First-principles data

HfTeSe (space group P3m1)
functional: r²SCAN
net magnetic moment μ: 0.00 Bohr magnetons per atom

CaNiOs3Sb12 (space group R-3)
functional: r²SCAN
net magnetic moment μ: 0.00 Bohr magnetons per atom

Na3Li3Lu4O9 (space group Cm)
functional: HSE
net magnetic moment μ: 0.00 Bohr magnetons per atom

LiSc2O3 (space group P63/mmc)
functional: r²SCAN
remark: the magnetic order is undecided
net magnetic moment μ: 0.00 Bohr magnetons per atom

ZnHf2N2S2 (space group R-3m)
functional: rev-vdW-DF2
net magnetic moment μ: 0.00 Bohr magnetons per atom

Tl2SnS3 (space group Pnma)
functional: r2SCAN+rVV10
net magnetic moment μ: 0.00 Bohr magnetons per atom

PrCdZnFeO6 (space group P21)
functional: r²SCAN
remark: 4f moments left out
net magnetic moment μ: 0.00 Bohr magnetons per atom

MgHfO2F2 (space group Cmmm)
functional: r²SCAN
net magnetic moment μ: 0.00 Bohr magnetons per atom

CsGa3Sb4 (space group C222)
functional: r2SCAN+rVV10
net magnetic moment μ: 0.00 Bohr magnetons per atom

Mg3Si(BO3)2(CO3)2 (space group C2)
functional: r2SCAN+rVV10
net magnetic moment μ: 0.00 Bohr magnetons per atom

ZrVSn (space group I4/mmm)
functional: r²SCAN
net magnetic moment μ: 0.00 Bohr magnetons per atom

CdGeAs2 (space group Pna21)
functional: r2SCAN+rVV10
net magnetic moment μ: 0.00 Bohr magnetons per atom

Ga2Cr3O12 (space group R-3)
functional: r²SCAN
net magnetic moment μ: 0.00 Bohr magnetons per atom

Li4Mg4Pt2Au2In3Al (space group Cmm2)
functional: r²SCAN
net magnetic moment μ: 0.00 Bohr magnetons per atom

KMgBr3 (space group R-3)
functional: r²SCAN
net magnetic moment μ: 0.00 Bohr magnetons per atom

TlCu2AsS4 (space group Ama2)
functional: HSE
net magnetic moment μ: 0.00 Bohr magnetons per atom

Mn4Fe (space group P213)
functional: r²SCAN
net magnetic moment μ: 0.00 Bohr magnetons per atom

Li2Mg12ScAlO16 (space group P4/mmm)
functional: r2SCAN+rVV10
net magnetic moment μ: 0.00 Bohr magnetons per atom

Hf3ZrC4 (space group R-3m)
functional: r²SCAN
net magnetic moment μ: 0.00 Bohr magnetons per atom

Ga3SiTe2 (space group R3m)
functional: r2SCAN+D4
net magnetic moment μ: 0.00 Bohr magnetons per atom

K2LiSi4As5Te2 (space group Cmc21)
functional: LDA
net magnetic moment μ: 0.00 Bohr magnetons per atom

Al2SnO5 (space group Pbam)
functional: r²SCAN
net magnetic moment μ: 0.00 Bohr magnetons per atom

ScC (space group R-3c)
functional: r²SCAN
net magnetic moment μ: 0.00 Bohr magnetons per atom

TiBeC (space group P63/mmc)
functional: r²SCAN
net magnetic moment μ: 0.00 Bohr magnetons per atom

Zn2AuAlTe4 (space group I-42m)
functional: r2SCAN+rVV10
net magnetic moment μ: 0.00 Bohr magnetons per atom

InGa12AlN14 (space group R3)
functional: r²SCAN
net magnetic moment μ: 0.00 Bohr magnetons per atom

Nd3ON2 (space group Immm)
functional: r²SCAN
remark: 4f moments left out
net magnetic moment μ: 0.00 Bohr magnetons per atom

Ti2Nb3B2 (space group Pmmn)
functional: r²SCAN
net magnetic moment μ: 0.00 Bohr magnetons per atom

Ag3PSe4 (space group Pmn21)
functional: r2SCAN+rVV10
net magnetic moment μ: 0.00 Bohr magnetons per atom

BiZn4Sb7O16 (space group P1)
functional: r2SCAN+rVV10
net magnetic moment μ: 0.00 Bohr magnetons per atom

HgNbS2 (space group Pmc21)
functional: r2SCAN+rVV10
net magnetic moment μ: 0.00 Bohr magnetons per atom

CdMn7In16O32 (space group Cm)
functional: r2SCAN+U
net magnetic moment μ: 0.09 Bohr magnetons per atom